At the DFT-r2SCAN level, the complex formed by a Ti atom occupying a Zr lattice site and a Mg atom occupying a Zr lattice site in m-ZrO2 (charge -2) shows a net Bader charge of one oxygen atom located 0.6 Å from the centre of the defect of -1.20 e, a net Bader charge of one oxygen atom located 2.3 Å from the centre of the defect of -1.26 e, a net Bader charge of one oxygen atom located 2.4 Å from the centre of the defect of -1.38 e, a net Bader charge of one oxygen atom located 2.5 Å from the centre of the defect of -1.25 e, a net Bader charge of one zirconium atom located 2.7 Å from the centre of the defect of 2.65 e and a mean Bader charge per atom for 3 O atoms lying 2.9 Å from the defect center of -1.34 e.

At the DFT-r2SCAN level, SiO2 in P42/mnm (rutile-type structure) shows a q_Bader(O), 3-fold Si-coordinated site of -1.64 e and a q_Bader(Si), 6-fold O-coordinated site of 3.27 e.

According to DFT-r2SCAN, Sr on Hf's site next to a vacancy of O in monoclinic HfO2 in P21/c (charge 0, on the O site with 3 Hf at 2.04 to 2.14 Å) has a 2-atom average QTAIM charge for the higher-valued of 2 kinds of O site 3.0 Å from the defect centre of -1.32 e, a net Bader charge of one hafnium atom located 3.0 Å from the centre of the defect of 2.59 e, a net Bader charge of one oxygen atom located 3.2 Å from the centre of the defect of -1.37 e, a mean Bader charge per atom for 2 O atoms lying 3.3 Å from the defect center of -1.35 e, a net Bader charge of one hafnium atom located 3.8 Å from the centre of the defect of 2.65 e and a net Bader charge of one oxygen atom located 4.0 Å from the centre of the defect of -1.36 e.

At the r²SCAN on r²SCAN+rVV10 geometries level, a surface O atom (bonded to 3 La, and to Al of the adsorbate; 0.7 Å below the adsorbate-free surface's top heavy atom) beside the adsorbed product of the step O-AlMe(OiPr)* + H2O → O-Al(OH)(OiPr)* + CH4 (earlier: AlMe2(OiPr) monomer binds at O-H and loses Me as CH4) on (0001) face of hexagonal-phase La2O3 after hydroxylation, with OH at an areal density of 10.0 nm⁻² (coverage 0.83 per nm²) (remark: one of several forms of this termination; the surface is metastable, as it has a lower form; the product may have lower forms; a little less sure, as it converged slowly) shows a Bader charge of O with the core hole (hole charge included) of -0.89 e.